DFT results

formula  space group  case  method  remark  result
B2 TiRu  Pm-3m  neutral Ti vacancy, 32-atom cell  r2SCAN meta-GGA  -  density of states N(E) averaged over approximately E_F ± 0.4 eV 0.335 states/eV per atom
Ti₃Se₄  P6₃/m  neutral vacant titanium site, supercell of 28 atoms  GFN1-xTB (tight binding)  doubtful: it relaxed to a cell whose proportions differ from the given one's by over 8%  density of states N(E) averaged over approximately E_F ± 0.4 eV 2.019 states/eV per atom
Ti₄TaNbMoAl₉  Pmmm  -  r²SCAN+rVV10  -  density of states N(E) averaged over approximately E_F ± 0.4 eV 0.555 states/eV per atom
face-centered cubic Pt  -  neutral interstitial platinum, supercell of 27 atoms  DFT (PBE)  -  density of states N(E) averaged over approximately E_F ± 0.4 eV 1.403 states/eV per atom
Si₂CGe  P3m1  phosphorus replacing carbon (site 3 of 4), 1 in every 12 substituted  r2SCAN meta-GGA  -  density of states N(E) averaged over approximately E_F ± 0.4 eV 0.150 states/eV per atom
TaWSe4  -  neutral W vacancy in a sheet, 36-atom cell  DFT (PBE)  -  density of states N(E) averaged over approximately E_F ± 0.4 eV 0.499 states/eV per atom
Au₂CuSn₃  P6₃/mcm  silver replacing copper, 16.7% Ag-doped  DFT (PBE)  -  density of states N(E) averaged over approximately E_F ± 0.4 eV 0.368 states/eV per atom
InGaSbAs  P3m1  selenium replacing antimony, 11.1% Se-doped  DFT (PBE)  -  density of states N(E) averaged over approximately E_F ± 0.4 eV 0.129 states/eV per atom
ZrWS₃Se  P3m1  neutral sulfur-on-selenium antisite, supercell of 24 atoms  DFT (PBE)  -  density of states N(E) averaged over approximately E_F ± 0.4 eV 0.191 states/eV per atom
delta-MoN  P6₃mc  carbon replacing nitrogen (site 2 of 2), 1 in every 16 substituted  DFT-LDA  -  density of states N(E) averaged over approximately E_F ± 0.4 eV 0.425 states/eV per atom
ThNi₂Ge₂  I4/mmm  at a (001) biaxial strain of +0.75%, indices referred to the ordered structure's axes  DFT (PBEsol)  -  density of states N(E) averaged over approximately E_F ± 0.4 eV 0.666 states/eV per atom
La₂CuO₄  Cmce  -  DFT (PBE)  -  density of states N(E) averaged over approximately E_F ± 0.4 eV 0.146 states/eV per atom
TaWSSe₃  P3m1  neutral vacant sulfur site, supercell of 24 atoms  PBE+D3(BJ)  doubtful  density of states N(E) averaged over approximately E_F ± 0.4 eV 0.348 states/eV per atom
PtSeTe  P3m1  neutral platinum-on-tellurium antisite, supercell of 27 atoms  optB88-vdW  -  density of states N(E) averaged over approximately E_F ± 0.4 eV 0.313 states/eV per atom
W₅Mo₂  I4/mmm  -  TPSS  -  density of states N(E) averaged over approximately E_F ± 0.4 eV 0.510 states/eV per atom
A15 Cr₃Pt  -  neutral vacant platinum site, supercell of 32 atoms  AM05  -  density of states N(E) averaged over approximately E_F ± 0.4 eV 1.261 states/eV per atom; largest local magnetic moment (spin contribution) 0.006 Bohr magnetons
Zr₄C₃N  R3̄m  boron replacing carbon (site 2 of 2), 1 in every 12 substituted  DFT (PBEsol)  -  density of states N(E) averaged over approximately E_F ± 0.4 eV 0.181 states/eV per atom
HfTi₅N₆  P2/m  -  LAK  -  density of states N(E) averaged over approximately E_F ± 0.4 eV 0.394 states/eV per atom
SiGe₂C  P4̄m2  -  PBE+D3  -  density of states N(E) averaged over approximately E_F ± 0.4 eV 0.080 states/eV per atom
Ba₂GeSi  Amm2  neutral interstitial barium, supercell of 28 atoms  DFT (PBE)  -  density of states N(E) averaged over approximately E_F ± 0.4 eV 0.444 states/eV per atom
WMo  Cmme  neutral tungsten-on-molybdenum antisite, supercell of 36 atoms  DFT (PBEsol)  -  density of states N(E) averaged over approximately E_F ± 0.4 eV 0.538 states/eV per atom
WC-type NbN  -  neutral vacant niobium site, supercell of 36 atoms  DFT (PBEsol)  -  density of states N(E) averaged over approximately E_F ± 0.4 eV 0.209 states/eV per atom
Au₄Al  R3̄m  -  r2SCAN meta-GGA  -  density of states N(E) averaged over approximately E_F ± 0.4 eV 0.283 states/eV per atom
ZrCuSiP  P4/nmm  neutral vacant phosphorus site, supercell of 32 atoms  r2SCAN meta-GGA  -  density of states N(E) averaged over approximately E_F ± 0.4 eV 0.198 states/eV per atom
Pt₇PdGeSi₇  Pm  neutral vacant platinum site (site 5 of 7), supercell of 32 atoms  r2SCAN meta-GGA  -  density of states N(E) averaged over approximately E_F ± 0.4 eV 0.233 states/eV per atom
LiZnSb  Pmmn  strontium replacing lithium, biaxial ε_∥ = +0.5% on (100), doping level 1/8  DFT (PBE)  -  density of states N(E) averaged over approximately E_F ± 0.4 eV 0.127 states/eV per atom
MnVO4  Cmcm  -  r2SCAN meta-GGA  -  density of states N(E) averaged over approximately E_F ± 0.4 eV 0.318 states/eV per atom; spin polarisation in the vicinity of the Fermi level 84.13 %; largest local magnetic moment (spin contribution) 3.449 Bohr magnetons
LiTi3S6  P-3m1  P substituting for S (site 2 of 3), 1 in 18  GFN1-xTB (tight binding)  -  density of states N(E) averaged over approximately E_F ± 0.4 eV 0.993 states/eV per atom
C15 ZrCo₂  Fd3̄m  iron replacing cobalt, 1 in every 16 substituted  DFT (PBEsol)  -  density of states N(E) averaged over approximately E_F ± 0.4 eV 1.245 states/eV per atom; spin polarisation in the vicinity of the Fermi level -6.02 %; total spin magnetic moment of the cell 2.022 Bohr magnetons; largest local magnetic moment (spin contribution) 1.213 Bohr magnetons
NbSiC2  P63mc  Al substituting for Si, 1 in 8  r2SCAN meta-GGA  -  density of states N(E) averaged over approximately E_F ± 0.4 eV 0.360 states/eV per atom
ZrTa₂Si₆  C222  neutral vacant silicon site (10-fold site), supercell of 36 atoms  vdW-DF  -  density of states N(E) averaged over approximately E_F ± 0.4 eV 0.329 states/eV per atom
BaSr₄  R3̄m  neutral interstitial strontium, supercell of 35 atoms  DFT (PBEsol)  -  density of states N(E) averaged over approximately E_F ± 0.4 eV 1.359 states/eV per atom